Calculated properties

HSE06 on r2SCAN geometries gives a Ga atom (bonded to 4 O at 1.80 to 1.90 Å) in amorphous multicomponent oxide with In, Ga and Zn cations in a mole ratio of 3:1:2 (defect-free, quenched sample 3) (remark: such values missed their lab check; a learned potential made the glass) a ⁷¹Ga C_Q of -17.0 MHz. transition-state theory on rev-vdW-DF2//r2SCAN+rVV10 predicts that MoCl5 adsorbed on a full inhibitor layer of butanethiol (bound by BuSH + OH* → C4H9S* + H2O; 3.0 per nm²) on monoclinic ZrO2(-111), hydroxylated (4.5 bridging OH per nm²) (1.33 nm² cell, gas at 10 Pa) (remark: not checked against measurements; with estimated vibrations) has a log10 θeq of the intact molecule at 400 °C, neglecting reactions of 0.0. r2SCAN+rVV10//rev-vdW-DF2 gives Al(C2H5)2(acac) adsorbed on Al/Rh-terminated RhAl(110) (acac: acetylacetonate) (remark: the same calculation in rev-vdW-DF2 missed its lab check) an adsorption energy E_ads (negative = bound) of -1.99 eV and a formation energy taking Al(s), CH4(g), H2O(g) and H2(g) as the reference states of 5.16 eV. PBE0-D3(BJ)/SMD//B3LYP-D4 gives acid hydrolysis of the Ge–Si bond in the SiGe cluster model Ge(SiH3)(OH)2-SiH3 by aqueous H3O⁺ (3 further explicit waters, etchant at 1 mol/L, direct path with no adduct) (remark: this method missed its lab check; probably too high, as the hydronium must stay beside the bond) a relative Gibbs energy of the pre-reactive complex (25 °C, separated reactants as zero) of 15.7 kJ/mol, a Gibbs free energy of the transition state (Ge–O formation, Ge–Si cleavage, 3 H transfers) relative to the separated reactants at 25 °C of 185.3 kJ/mol and a G(product complex) − G(separated reactants) at 25 °C of 9.4 kJ/mol. a collision-limit estimate on ωB97M(2)//PBE0-D3(BJ) gives the gas-phase reaction SiMe3(CH2tBu) → SiMe3 + CH2tBu (remark: not checked against measurements) an upper-limit estimate of log10(k∞ / s⁻¹) at T = 200 °C of -21.0, an upper-limit estimate of log10(k∞ / s⁻¹) at T = 300 °C of -13.8 and an upper-limit estimate of log10(k∞ / s⁻¹) at T = 400 °C of -8.7. RPBE predicts that S substituting for Au in an off-center position in Au (Fm-3m) (remark: not checked against measurements) has a formation energy relative to the most stable S site of 0.00 eV. HSE gives a Si substitutional on Te (Si(Te)) in alpha-GeTe (R3m) (remark: a further charge may be stable; this method missed its lab check) a most positive stable charge state of 0.00 e and a minimum stable charge state of -2 e. HSE predicts that N on O's site with added F near the interface of amorphous SiO2 on amorphous InGaZnO4 (model 2) (1.5 Å into the amorphous InGaZnO4 from interface 1) (remark: one site in one model; includes a wider rearrangement of the stack; this method missed its lab check) has a +2/0 CTL referenced to the VBM of amorphous InGaZnO4 of 1.52 eV. DFT-LDA gives Sr-site-substituted SrTiO3 in the perovskite structure (2 Ba per 8 f.u.) (one quasi-random cell, stress-free, space group Cm, pseudocubic axes a ≤ b ≤ c, single domain at 0 K and fixed strain) (remark: the same calculation in r2SCAN+rVV10 missed its lab check; seems to include a switch that may be irreversible; the cell is polar, so this may be a frozen ferroelectric's response; its symmetry isn't settled; omits the quantum motion that keeps real SrTiO3 non-polar) a large-signal permittivity along a over ±1 MV/cm of 234, an a-axis polarisation induced by a field of 1 MV/cm in the less polarisable sense of 14.26 μC/cm2, a stored energy density ∫E dP from 0 to 1 MV/cm along a, in the stiffer sense of 5.18 J/cm³, a ΔPa at E = 1 MV/cm (softer polarity) of 26.94 μC/cm2 and an a-axis stored energy density U at 1 MV/cm for the softer polarity of 4.95 J/cm³. r²SCAN predicts that a Bi substitutional on Si (Bi(Si)) in beta-N4Si3 (net spin 0 μB at charge +1 and 1 μB at charge 0) (remark: one charge is never the lowest (negative U); such values missed their lab check) has a relaxation energy in charge state +1, from the equilibrium geometry of charge state 0 of 0.77 eV, a dimensionless Huang–Rhys coupling constant S for the defect relaxing in charge state +1 from its charge 0 geometry of 11, an effective phonon frequency ħΩ for charge state +1 in the +1/0 configuration coordinate diagram of 61 meV, a relaxation energy in charge state 0, from the equilibrium geometry of charge state +1 of 0.83 eV, a dimensionless Huang–Rhys coupling constant S for the defect relaxing in charge state 0 from its charge +1 geometry of 12 and an effective phonon frequency ħΩ for charge state 0 in the +1/0 configuration coordinate diagram of 60 meV. GGA-PBEsol predicts that an isolated Ru adatom on Ta(110) with 25% Ti in the top layer (remark: the added element's arrangement is assumed) has a d_min(adatom–Ta) at the lowest-energy adsorption site of 2.41 Å, an adsorption height at the most stable site, measured from the clean surface's topmost atom of 1.66 Å, a Bader partial charge at the energetically preferred site of -0.96 e and an abs(ms) of the adatom from Hirshfeld partitioning, lowest-energy adsorption site of 0.00 μ_B. scalar-relativistic r2SCAN predicts that an isolated neutral Li–Ba atom pair (lowest electronic state found) has an E_HOMO at R = 2.4 Å of -2.49 eV, an E_HOMO at R = 2.6 Å of -2.80 eV, an E_HOMO at R = 2.8 Å of -2.56 eV and an E_HOMO at R = 3 Å of -2.39 eV. PBE0-D3(BJ)//ωB97X-D3(BJ) predicts that the electron-impact fragmentation of Hf(OH)3 gas into the positive ion Hf(OH)2⁺ and the negative ion OH⁻ (remark: not checked against measurements) has a reaction threshold energy from thermochemistry at 0 K of 10.27 eV. r²SCAN gives an O atom (bonded to 1 Ga and 2 Zn; 1.70 Å from the defect) at an O vacancy holding two H (charge +2; as one H on metal and a hydroxyl; the missing O was bonded to 2 In and 1 Zn; nearest metals In at 2.1 Å, In at 2.1 Å, Zn at 2.6 Å, Zn at 3.6 Å and Zn at 3.6 Å) in low-density amorphous InGaZnO4 (5.53 g/cm³) (remark: not checked against measurements; a learned potential made the glass; without the cell's charged background, about 0.2 eV higher per unit of positive charge; with the core hole its sign may differ) an initial-state ΔBE(O 1s) vs. the O mean in the defect-free film of 0.77 eV and an initial-state contribution to the O 1s binding energy shift, referenced to the same atom with no defect present of 0.79 eV. rev-vdW-DF2 predicts that the dissociation of star-shaped C4* into CCC* and C* on Al-terminated Al3Ta(110) (star-C4: three bare carbon atoms around a fourth) (remark: this method missed its lab check) has an activation barrier relative to the adsorbed reactant of 1.13 eV. DD-PBE0 predicts that diffusion of the B interstitial or interstitialcy along the Σ9 (221)[1-10] symmetric tilt grain boundary in diamond-cubic Si (charge 0) (remark: not checked against measurements) has an Em along [1-10] of 1.24 eV and an Em along [11-4] of 1.45 eV.